Compound	Symmetry	System	Method	Remark	Result
Al₂GeSe	No. 122	-	r²SCAN	-	percentage change in lattice constant a for a volume change of 1% 0.34; percent expansion of the c axis for 1% volume expansion 0.31
NaLiNb₂O₄	No. 164	-	r²SCAN	-	rms thermal displacement of Na atoms parallel to c at 298 K 0.076 Å; rms thermal displacement of Na atoms normal to the c axis at 298 K 0.083 Å; rms thermal displacement of Li atoms parallel to c at 298 K 0.101 Å; rms thermal displacement of Li atoms normal to the c axis at 298 K 0.123 Å; rms thermal displacement of Nb atoms parallel to c at 298 K 0.049 Å; rms thermal displacement of Nb atoms normal to the c axis at 298 K 0.044 Å
perovskite dysprosium ferrite	-	T/K = 600	r²SCAN+U	-	heat-carrier mean free path (median) 21 nm; median heat-carrier speed 2.9 km s⁻¹; median relaxation time of heat-carrying phonons 6.5 ps
Tl₂TeBr₆	No. 128	free carriers (electrons)	HSE06 with spin–orbit coupling	-	highest power factor normalised by the relaxation time at 300 K with a Seebeck coefficient of magnitude no less than 100 microvolts per K 6.6 ×10¹⁰ W/(m K² s)
MgFeF4	Cmmm	-	r²SCAN+U	-	√⟨u²⟩ per Cartesian component for Mg at 0 K 0.051 Å; √⟨u²⟩ per Cartesian component for Fe at 0 K 0.042 Å; √⟨u²⟩ per Cartesian component for F at 0 K 0.063 Å
Bi₂TeI	No. 166	-	r²SCAN with spin–orbit coupling	The undoped crystal's own electrons and holes change the coefficient by 10 μV/K or more up to 10²⁰ per cm³ at 300 K, up to 10²⁰ at 600 K and up to 10²¹ at 900 K, and the second set's often at heavier doping and lower temperature too. Those values, of which some even have their sign reversed, hang on the overlap, and on giving electrons and holes the same relaxation time. r2SCAN can close a real gap. HSE06 gives these bands no gap	electrical conductivity per relaxation time σ/τ of the undoped material at 300 K 7.4 ×10¹⁸ per Ω m s; electrical conductivity per relaxation time σ/τ of the undoped material at 600 K 12 ×10¹⁸ per Ω m s; electrical conductivity per relaxation time σ/τ of the undoped material at 900 K 14 ×10¹⁸ per Ω m s
Ge2S3	Pnma	-	r²SCAN+rVV10	-	average volume per atom 20.7 Å^3/atom
Bi₂InS₄Cl	No. 12	T/K = 300	r²SCAN+rVV10	-	cutoff frequency for 50% of the phonon heat transport 43 cm-1; cutoff frequency for 90% of the phonon heat transport 175 cm-1
CuScF₅	No. 15	-	r²SCAN	-	phonon free energy at 50 K 52 meV/atom; phonon free energy at 100 K 50 meV/atom; phonon free energy at 200 K 39 meV/atom; phonon free energy at 298 K 18 meV/atom; phonon free energy at 600 K -83 meV/atom; phonon free energy at 1000 K -275 meV/atom
BaGa2B2O7	Cmcm	-	r²SCAN	-	mean on-site force constant Φ_ii of Ba 100 N/m; mean on-site force constant Φ_ii of Ga 374 N/m; mean on-site force constant Φ_ii of B 634 N/m; mean on-site force constant Φ_ii of O 337 N/m
Ag2ZnSnTeS3	Cm	-	HSE06 with spin–orbit coupling	-	Seebeck coefficient along the most conductive principal axis at 600 K without doping -51 μV K⁻¹; Seebeck coefficient along the most conductive principal axis at 900 K without doping 0 μV K⁻¹; thermopower S at 600 K (undoped, direction of second-highest electrical conductivity) -770 μV K⁻¹; thermopower S at 900 K (undoped, direction of second-highest electrical conductivity) -533 μV K⁻¹; intrinsic thermopower along the third most conductive direction at 600 K -649 μV K⁻¹; intrinsic thermopower along the third most conductive direction at 900 K -457 μV K⁻¹
BaSr₃Te₄	No. 221	-	r²SCAN+rVV10 and r²SCAN	-	mean longitudinal optical phonon energy 19 meV
Sr₃Ca₃As₄P₂	No. 189	-	r²SCAN with spin–orbit coupling	The undoped crystal's own electrons and holes change the coefficient by 10 μV/K or more up to 10¹⁹ per cm³ at 600 K and up to 10²⁰ at 900 K, and the second set's often at heavier doping and lower temperature too. Those values, of which some even have their sign reversed, hang on the gap, and on giving electrons and holes the same relaxation time. r2SCAN usually makes a gap too narrow. HSE06 gives these bands a gap of 0.65 eV	300 K thermoelectric power (TEP) without doping -309 μV K⁻¹; 600 K thermoelectric power (TEP) without doping -211 μV K⁻¹; 900 K thermoelectric power (TEP) without doping -179 μV K⁻¹
La₄Bi₂O₉	No. 1	-	r²SCAN	signs depend on the cell's orientation	piezoelectric stress coefficient e31 -0.57 C/m2; piezoelectric stress coefficient e32 -0.46 C/m2; piezoelectric stress coefficient e33 -0.39 C/m2; piezoelectric stress coefficient e34 0.01 C/m2; piezoelectric stress coefficient e35 -0.24 C/m2; piezoelectric stress coefficient e36 0.19 C/m2
NiSb₂O₆ (nickel(II) antimonate)	No. 136	-	r²SCAN+U	-	mean on-site force constant Φ_ii of Ni 216 N/m; mean on-site force constant Φ_ii of Sb 566 N/m; mean on-site force constant Φ_ii of O 255 N/m
Hf₂Nb₂Zn	No. 139	-	r²SCAN	-	energy of the highest-frequency phonon mode 27 meV